* (100) surface of Si0.5Ge0.5 whose dimers each carry OH on silicon and H on germanium, on alternate sides of the row, etch step (*Ge)(*GeH)(*Si)Si(OH) + HF(g) → (*Ge)(*GeH)SiF(OH) + *SiH (HF breaking the Si-Si back bond), scission of the 2.36 Å bond at the Si center initially coordinated by one O (1.66 Å), one Si (2.36 Å) and two Ge (2.40, 2.47 Å), 1.22 nm² cell: transition-state theory on HSE06-D3(BJ)//r2SCAN+rVV10 with a ωB97M-V cluster correction (remark: r2SCAN+rVV10 missed its lab check on barriers; one random arrangement of the alloy) log base 10 of the number of barrier crossings per second per open site from the gas at 250 °C and 1 Torr -9.1, log base 10 of the number of barrier crossings per second per open site from the gas at 600 °C and 1 Torr -4.3, base-10 logarithm of the first-order rate constant in s⁻¹ for reaction of the adsorbed reactant at 25 °C -18.2, base-10 logarithm of the first-order rate constant in s⁻¹ for reaction of the adsorbed reactant at 250 °C -4.9, base-10 logarithm of the first-order rate constant in s⁻¹ for reaction of the adsorbed reactant at 600 °C 2.2
* amorphous MoO3 with 4.1 OH per nm² (a model of molybdenum's native oxide), reaction O-H* + SiMe3(NMe2) → O-SiMe3* + HNMe2 (SiMe3(NMe2) = (dimethylamino)trimethylsilane), 1.46 nm² cell: r2SCAN+rVV10 (remark: this method missed its lab check on barriers; from a constrained structure, not a true saddle; one patch of a glass that a learned potential made) ΔETS (vs. separated reactants) -0.62 eV
* bare (0001)-oriented α-Al2O3 substrate, ordered monolayer of the amine C6H7N (R-NH2 → RNH2*, R = phenyl), molecular coverage 2.56 nm⁻², 1 per periodic cell: r2SCAN+rVV10 on rev-vdW-DF2 geometries (remark: not checked against measurements) SAM formation energy per molecule vs the unfunctionalized surface and gas-phase precursor (negative if exothermic) -2.03 eV
* monoclinic HfO2 (space group P21/c, no. 14), substitutional magnesium impurity at the hafnium site complexed with copper in an interstitial position, energetically preferred configuration in each charge state: DD-r2SCAN (remark: not checked against measurements) relaxation volume at charge +1, Fermi level at the top of the valence band 4.1 Å3, relaxation volume in charge state +1 with the Fermi level at the conduction band minimum 5.4 Å3, gradient of formation energy against tensile biaxial strain, (001) plane, charge +1, p-type limit (EF at VBM) -62 meV/%, formation energy change per unit tensile strain under [100] uniaxial stress, q = +1, EF at the valence band maximum -56 meV/%
* gas-phase electron-impact dissociative ionization NbS + e⁻ → S⁺ + Nb + 2e⁻: PBE0-D3(BJ)//ωB97X-D3(BJ) (remark: not checked against measurements) minimum energy thermochemically required for the reaction at 0 K 15.67 eV
* a-InZnO (In:Zn = 1:1), O atom (bonded to 2 In and 2 Zn; 2.99 Å from the defect) at interstitial H (charge -1; as a hydroxyl; nearest metals Zn at 2.0 Å, In at 2.4 Å, In at 2.7 Å, In at 2.7 Å and In at 3.0 Å): HSE06 on r2SCAN geometries (remark: such values missed their lab check; a learned potential made the glass; metals trap two of the electrons, and in HSE06 such forms are almost never as stable as charge +1) ¹⁷O NMR quadrupolar coupling parameter C_Q -2.21 MHz
* Σ3 CSL asymmetric tilt boundary in bcc Mo (GB planes (441) and (225), rotation axis [1-10]): r2SCAN minimum Mo-Mo distance 2.45 Å
* am-SiO2 with 4.1 F per nm² of surface, etch step (*O)2SiF2 + Cl(g) → (*O)SiClF2 + *O• (Cl• breaking the Si-O back bond, from the Si side; once the site has reacted with 1 HF), four-coordinate silicon site, initial bond distances 1.56 and 1.57 Å to fluorine, 1.60 and 1.60 Å to oxygen, 1.45 nm² cell: transition-state theory on ωB97M-V//r2SCAN+rVV10 (remark: r2SCAN+rVV10 missed its lab check on barriers; one patch of a glass that a learned potential made; one site of one small amorphous model; semilocal DFT tends to lower or remove radicals' barriers; the surface is metastable, as it has a lower form) log10 of the first-order rate constant in s⁻¹ for reaction of the adsorbed reactant at 25 °C -11.4, log10 of the first-order rate constant in s⁻¹ for reaction of the adsorbed reactant at 250 °C -1.4
* the gas-phase abstraction Cu(iPr-amd) + CH3 → Cu(CH3CH(CH3)NC(CH2)NCH(CH3)CH3) + CH4, iPr-amd: N,N'-diisopropylacetamidinate: transition-state theory with Eckart tunneling on ωB97M-V//ωB97X-D3(BJ) (remark: not checked against measurements) common logarithm of the high-pressure limiting rate coefficient in cm³ molecule⁻¹ s⁻¹ at 100 °C -18.7, common logarithm of the high-pressure limiting rate coefficient in cm³ molecule⁻¹ s⁻¹ at 200 °C -17.8, common logarithm of the high-pressure limiting rate coefficient in cm³ molecule⁻¹ s⁻¹ at 300 °C -17.1, common logarithm of the high-pressure limiting rate coefficient in cm³ molecule⁻¹ s⁻¹ at 400 °C -16.6
* inward B diffusion at Pt(111), boron at 2.1 atoms per nm², moving from its lowest energy minimum at depths up to 2.15 Å to its lowest at depths of 2.15 to 4.3 Å: r2SCAN+rVV10 on rescaled rev-vdW-DF2 geometries (remark: not checked against measurements) overall activation barrier Ea (not ZPE-corrected) 2.08 eV
* amorphous InGaZnO4, In atom (neighbours O at 2.07, 2.09, 2.11, 2.12 and 2.30 Å; nearest metal Zn at 3.02 Å; 5.78 Å from the defect) at an O vacancy holding one H (charge 0; as H on metal; the missing O was bonded to 1 Ga and 2 Zn; nearest metals Zn at 1.9 Å, Ga at 1.9 Å, Zn at 2.2 Å, Ga at 2.8 Å and Zn at 2.9 Å): LAK on r2SCAN geometries (remark: not checked against measurements; a learned potential made the glass; the structure isn't a minimum in HSE06; the isotropic part lacks core polarization; this form is never the stable one in HSE06) A_iso(¹¹⁵In) 34.5 MHz, principal ¹¹⁵In hyperfine coupling constant of least magnitude 30.7 MHz, principal value of A(¹¹⁵In) with the second-largest magnitude 31.3 MHz, largest-magnitude principal value of the ¹¹⁵In hyperfine tensor 41.3 MHz
* a-GaZnO (Ga:Zn = 1:5), Ga atom (with a share of the trapped electrons; neighbours O at 1.82, 1.88 and 1.89 Å; nearest metal Ga at 2.59 Å; 1.58 Å from the defect) at an O vacancy (charge 0; the missing O was bonded to 2 Ga and 1 Zn; nearest metals Ga at 1.4 Å, Ga at 1.6 Å, Zn at 1.7 Å, Zn at 3.3 Å and Zn at 3.4 Å): r2SCAN (remark: such values missed their lab check; a learned potential made the glass; the sign means little, as η is near 1) ⁷¹Ga quadrupolar coupling constant C_Q -9.1 MHz, electric-field-gradient (EFG) asymmetry η 0.90
* vacancy–adatom pair (V_Mo with an adjacent H adatom) in isolated single-layer 2H-MoTe2: rev-vdW-DF2 (remark: the same atoms are lower as another defect; not checked against measurements) formation energy when neutral (from H2 gas and bcc Mo) 3.85 eV
* zinc-blende InP, substitutional carbon impurity at the phosphorus site, defect charge -1, concentration 1e20 cm⁻³, carrier-phonon scattering not included: PBEsol (partly with r2SCAN force constants) + T-matrix and Boltzmann transport (remark: the same calculation in r2SCAN missed its lab check on dopants that give free carriers) lattice thermal conductivity at 300 K with defect scattering from the mass difference only 48.3 W m-1 K-1
* the reaction SiH2* → SiH* + H* on Si-terminated NbSi2(10-12): optB88-vdW//rev-vdW-DF2 (remark: the same calculation in rev-vdW-DF2 missed its lab check) activation energy from the adsorbed reactant 0.04 eV
* pair of neutral Ni and In atoms in vacuum, ΔE = E_pair − ΣE_atom, lowest electronic state identified: scalar-relativistic MP2 (remark: not checked against measurements) two-body interaction energy at 1.4 Å separation 22.10 eV, two-body interaction energy at 2.2 Å separation -2.385 eV